Simulation summary

r2SCAN run on PtCuGaZn (No. 216), in the PtCuGaAl lattice finished: mean nearest-neighbour (NN) spacing = 2.620 Å, mean bond length between the Zn site and its 8 nearest neighbours = 2.620 Å
r2SCAN run on Ti6ZnBi2 (P-62m), on the lattice of Zr6ZnBi2 finished: mean nearest-neighbour (NN) spacing = 2.800 Å, average distance from the Ti site to its first coordination shell = 3.182 Å
r2SCAN run on MoPtGa (No. 65), in the MoPtAl lattice finished: mean nearest-neighbour (NN) spacing = 2.598 Å, mean bond length between the Ga site and its 12 nearest neighbours = 2.788 Å
r2SCAN run on Ba2Pb2As2O (No. 139), in the Ba2Ca2As2O lattice finished: mean nearest-neighbour (NN) spacing = 2.751 Å, mean bond length between the Pb site and its 2 nearest neighbours = 2.359 Å
r2SCAN run on C11b Ti2Pd, applied [100]–[001] shear of +1.5% finished: mean nearest-neighbour (NN) spacing = 2.718 Å, shortest center-to-vertex distance in the Pd coordination polyhedron = 2.718 Å, maximum first-shell bond length around palladium = 2.752 Å
PBEsol run on FeNi (Pmma), on the lattice of FePd finished: mean nearest-neighbour (NN) spacing = 2.607 Å, mean bond length between the Ni site and its 12 nearest neighbours = 2.650 Å
r²SCAN+rVV10 run on GeS3 (P21/m), on the lattice of GeSe3 finished: mean nearest-neighbour (NN) spacing = 2.162 Å, average distance from the S site to its first coordination shell = 2.408 Å
r2SCAN run on Cr2CdC (No. 160), in the Cr2AlC lattice finished: mean nearest-neighbour (NN) spacing = 2.111 Å, mean bond length between the Cd site and its 12 nearest neighbours = 2.767 Å
PBEsol run on Re3Al5 (No. 65), in the Mn3Al5 lattice finished: mean nearest-neighbour (NN) spacing = 2.579 Å, mean bond length between the Re site and its 12 nearest neighbours = 2.677 Å
HSE06 run on NaNbS2 (P-6m2), -3% biaxial strain in the (0001) plane, other dimensions held finished: mean nearest-neighbour (NN) spacing = 2.536 Å, shortest center-to-vertex distance in the S coordination polyhedron = 2.462 Å, maximum first-shell bond length around sulfur = 2.462 Å
r2SCAN run on Zn2GaAl (No. 12), +2.4% biaxial strain in (001), no Poisson relaxation finished: mean nearest-neighbour (NN) spacing = 2.799 Å, shortest center-to-vertex distance in the Al coordination polyhedron = 2.787 Å, maximum first-shell bond length around aluminum = 2.882 Å
r²SCAN+D3(BJ) run on PdTeI2 (No. 11), applied [100]–[010] shear of +0.75% (remark: doubtful: this method may have relaxed the cell to another structure than the given one) finished: mean nearest-neighbour (NN) spacing = 2.784 Å, shortest center-to-vertex distance in the Pd coordination polyhedron = 2.608 Å, maximum first-shell bond length around palladium = 2.853 Å
r2SCAN run on KH2PO3Se (No. 8), applied [100]–[010] shear of +1.2% finished: mean nearest-neighbour (NN) spacing = 1.522 Å, shortest center-to-vertex distance in the P coordination polyhedron = 1.527 Å, maximum first-shell bond length around phosphorus = 1.582 Å
HSE06 run on KVCl6 (No. 216), uniaxially strained by +2% along [111], zero transverse strain finished: mean nearest-neighbour (NN) spacing = 2.404 Å, shortest center-to-vertex distance in the K coordination polyhedron = 3.505 Å, maximum first-shell bond length around potassium = 3.552 Å
r²SCAN+rVV10 run on Ge3Bi2Te6 (No. 166), applied [1-100]–[0001] shear of +3.6% finished: mean nearest-neighbour (NN) spacing = 2.991 Å, shortest center-to-vertex distance in the Te coordination polyhedron = 2.958 Å, maximum first-shell bond length around tellurium = 3.262 Å
r2SCAN run on Al2B2N3As (R3m), on the lattice of Ga2B2N3As finished: mean nearest-neighbour (NN) spacing = 1.735 Å, average distance from the Al site to its first coordination shell = 1.912 Å
r²SCAN+rVV10 run on GeC (P63/mmc), -3.6% uniaxial strain along [0001], other dimensions held finished: mean nearest-neighbour (NN) spacing = 1.856 Å, shortest center-to-vertex distance in the C coordination polyhedron = 1.856 Å, maximum first-shell bond length around carbon = 1.856 Å
PBEsol run on PtCuF4 (No. 71) finished: mean nearest-neighbour (NN) spacing = 1.959 Å, length of lattice vector a = 2.846 Å, b = 7.017 Å, unit-cell parameter c = 7.814 Å, mean bond length between the Cu site and its 6 nearest neighbours = 2.036 Å
PBEsol run on PdNiF6 (No. 148), ↑↓↑↓ spin order finished: mean nearest-neighbour (NN) spacing = 1.933 Å
r2SCAN run on NbMoIr6 (No. 187), uniaxially strained by +2.4% along [1-100], zero transverse strain finished: mean nearest-neighbour (NN) spacing = 2.727 Å, shortest center-to-vertex distance in the Ir coordination polyhedron = 2.711 Å, maximum first-shell bond length around iridium = 2.881 Å
r2SCAN run on Ag2ZnSiSSe3 (No. 8), +2.4% biaxial strain in (001), no Poisson relaxation finished: mean nearest-neighbour (NN) spacing = 2.359 Å, shortest center-to-vertex distance in the Se coordination polyhedron = 2.256 Å, maximum first-shell bond length around selenium = 2.781 Å
r2SCAN run on PdCu2Zn2 (No. 166), in the PdAu2Zn2 lattice finished: mean nearest-neighbour (NN) spacing = 2.666 Å, mean bond length between the Cu site and its 14 nearest neighbours = 2.900 Å
r2SCAN run on MgHgCdSe3 (No. 156), in the MgHgCdS3 lattice finished: mean nearest-neighbour (NN) spacing = 2.505 Å, mean bond length between the Se site and its 4 nearest neighbours = 2.525 Å
HSE06 run on Pb4CdTe5 (I4/mmm), +2% biaxial strain in the (001) plane, other dimensions held finished: mean nearest-neighbour (NN) spacing = 3.091 Å, shortest center-to-vertex distance in the Cd coordination polyhedron = 2.971 Å, maximum first-shell bond length around cadmium = 3.294 Å